DFT results

Q: What does r2SCAN with HSE06 band edges give for a gold-on-titanium substitution in tetragonal barium titanium oxide (P4mm, tetragonal) (using elemental reference phases for the atomic chemical potentials) (remark: the perfect host is probably unstable at 0 K; not checked against measurements)?
A: The ΔHf (EF = E_VBM + Eg/2) is 10.71 eV and the equilibrium charge state for a mid-gap Fermi level is -1 e.